Computed values

r²SCAN run on In₂AuLa₈ in C2/m finished: principal component of the electric field gradient at the gold site = 11.5 ×10²¹ V/m², (V_xx − V_yy)/V_zz at the Au site = 0.38, absolute value of the nuclear quadrupole coupling constant of gold = 152 MHz, highest ν_NQR(Au) = 77.8 MHz
r²SCAN run on skutterudite Pt₄EuGe₁₂ finished: principal component of the electric field gradient at the platinum site = 5.80 ×10²¹ V/m², (V_xx − V_yy)/V_zz at the Pt site = 0.02
r²SCAN run on PtIrRhTi in Pmmm finished: principal component of the electric field gradient at the iridium site = -7.48 ×10²¹ V/m², (V_xx − V_yy)/V_zz at the Ir site = 0.01, absolute value of the nuclear quadrupole coupling constant of iridium = 147 MHz, highest ν_NQR(Ir) = 73.7 MHz, principal component of the electric field gradient at the platinum site = 4.94 ×10²¹ V/m², (V_xx − V_yy)/V_zz at the Pt site = 0.87
r²SCAN run on Zn₃IrZr₄ in Pmmm finished: principal component of the electric field gradient at the iridium site = 13.1 ×10²¹ V/m², (V_xx − V_yy)/V_zz at the Ir site = 0.71, absolute value of the nuclear quadrupole coupling constant of iridium = 258 MHz, highest ν_NQR(Ir) = 140 MHz
r²SCAN run on Al₃IrZr₂ in P6₃/mmc finished: principal component of the electric field gradient at the iridium site = 8.36 ×10²¹ V/m², (V_xx − V_yy)/V_zz at the Ir site = 0.00
r²SCAN run on Au₂AgHf in Pmmn finished: principal component of the electric field gradient at the gold site = 7.64 ×10²¹ V/m², (V_xx − V_yy)/V_zz at the Au site = 0.16, absolute value of the nuclear quadrupole coupling constant of gold = 101 MHz, highest ν_NQR(Au) = 50.7 MHz
r²SCAN run on Zn₄PtMg₅ in P4/mmm finished: principal component of the electric field gradient at the platinum site = -1.90 ×10²¹ V/m², (V_xx − V_yy)/V_zz at the Pt site = 0.00
r2SCAN+rVV10 run on Rb3HgGe2Br9 in P-3m1 finished: principal component of the electric field gradient at the mercury site = -0.33 ×10²¹ V/m², (V_xx − V_yy)/V_zz at the Hg site = 0.00, absolute value of the nuclear quadrupole coupling constant of mercury = 3.08 MHz, highest ν_NQR(Hg) = 1.54 MHz
r²SCAN run on AlAu₄Cu₃ in I4/mmm finished: principal component of the electric field gradient at the gold site = -5.99 ×10²¹ V/m², (V_xx − V_yy)/V_zz at the Au site = 0.53, absolute value of the nuclear quadrupole coupling constant of gold = 79.2 MHz, highest ν_NQR(Au) = 41.4 MHz
r2SCAN+rVV10 run on Hg₃MgS₄ in P-43m finished: principal component of the electric field gradient at the mercury site = 3.94 ×10²¹ V/m², (V_xx − V_yy)/V_zz at the Hg site = 0.00, absolute value of the nuclear quadrupole coupling constant of mercury = 36.8 MHz, highest ν_NQR(Hg) = 18.4 MHz
r2SCAN+U run on CuHg2NiF8 in P-1 finished: principal component of the electric field gradient at the mercury site = 6.64 ×10²¹ V/m², (V_xx − V_yy)/V_zz at the Hg site = 0.36
r²SCAN run on SmAuSn in P63mc finished: principal component of the electric field gradient at the gold site = 5.70 ×10²¹ V/m², (V_xx − V_yy)/V_zz at the Au site = 0.00, absolute value of the nuclear quadrupole coupling constant of gold = 75.4 MHz, highest ν_NQR(Au) = 37.7 MHz
r²SCAN run on Al₂AuCo in P4/mmm finished: principal component of the electric field gradient at the gold site = -12.1 ×10²¹ V/m², (V_xx − V_yy)/V_zz at the Au site = 0.00
r²SCAN run on NiRu2PtAl4 in R-3m finished: principal component of the electric field gradient at the platinum site = 1.30 ×10²¹ V/m², (V_xx − V_yy)/V_zz at the Pt site = 0.00
r2SCAN+rVV10 run on Bi₂AuAgRb₄ in C2/m finished: principal component of the electric field gradient at the gold site = -42.7 ×10²¹ V/m², (V_xx − V_yy)/V_zz at the Au site = 0.01, absolute value of the nuclear quadrupole coupling constant of gold = 564 MHz, highest ν_NQR(Au) = 282 MHz
r²SCAN run on Sr4Ag3Au in Pmm2 finished: principal component of the electric field gradient at the gold site = 11.7 ×10²¹ V/m², (V_xx − V_yy)/V_zz at the Au site = 0.74, absolute value of the nuclear quadrupole coupling constant of gold = 155 MHz, highest ν_NQR(Au) = 84.2 MHz